[r²SCAN] cubic ZnCuPtPd in F-43m: nearest neighbours (Pd–Cu) = 2.60 Å, nearest neighbours (Pd–Zn) = 2.60 Å, nearest neighbours (Pt–Cu) = 2.60 Å